First-principles data

SCAN predicts that tetragonal HfIr (space group P4/mmm, tetragonal) has a V/N of 17 Å³/atom.
AK13 predicts that orthorhombic SrCd2O3 (space group Immm, orthorhombic) (in the SrZn2O3 lattice) has an average high-frequency dielectric constant of 4.294 and a zero-frequency electronic refractive index (directional average) of 2.072.
r2SCAN+rVV10 predicts that monoclinic AgCuCdGeSe2S2 (space group C2, monoclinic) has a V/N of 23 Å³/atom.
TM predicts that monoclinic CaSiGeO5 (space group C2/c, monoclinic) (remark: doubtful: it includes the strain energy of another functional's geometry) has a formation energy of -2.6 eV per atom.
r²SCAN predicts that ScHf2N (space group Cmmm) has an electron-phonon resistivity at 300 K of 29 micro-ohm cm.
HISS gives trigonal ordered Ga0.5Al1.5NAs (space group P3m1, trigonal) a theoretical Eg of 0.0 eV.
GGA-PBEsol predicts that trigonal HfV2SiC4 (space group P3m1, trigonal) has a lowest zone-centre optic mode frequency (negative when imaginary) of 71.94 cm^-1.
optB88-vdW gives tetragonal ZrNbRu2 (space group P4/mmm, tetragonal) a V/N of 17 Å³/atom.
GGA-PBEsol predicts that tetragonal Cu2HgTiS4 (space group I-42m, tetragonal) has a formation energy of -0.6 eV per atom.
optB88-vdW gives trigonal TiSn2S3Se3 (space group P3m1, trigonal) (in the ZrSn2S3Se3 lattice) a theoretical Eg of 0.3 eV.
PET-MAD-S 1.6 (machine-learned potential) gives orthorhombic Fr2LiTl3Cl6 (space group Amm2, orthorhombic) (remark: without LO-TO splitting) a highest Γ-point phonon frequency of 421 cm^-1.
GGA-PBEsol gives orthorhombic BaTiMnSb2O (space group Pmmm, orthorhombic) a magnetic moment of 0.5 Bohr magnetons per atom.
r²SCAN gives monoclinic LuGaNb2O8 (space group Cm, monoclinic) (remark: doubtful) a hole effective mass (harmonic mean over directions) of 2.808 m_0.
r²SCAN predicts that MnP-type PdSi (space group Pnma) (-2.4% biaxial strain in the (100) plane) has a lowest zone-centre optic mode frequency (negative when imaginary) of 90.42 cm^-1.
PET-OMat-S (machine-learned potential) predicts that tetragonal NiGa2Se4 (space group P-42m, tetragonal) has a G_Hill of 16.19 GPa, a Hill Young's modulus EH of 42.67 GPa, an elastic stiffness coefficient c11 of 54.40 GPa, an elastic stiffness coefficient c12 of 34.08 GPa, an elastic stiffness coefficient c13 of 30.89 GPa and an elastic stiffness coefficient c33 of 50.88 GPa.
r2SCAN+SOC gives B19 TiAu (+0.5% equibiaxial strain in (001)) a magnetic moment of 0.6 Bohr magnetons per atom.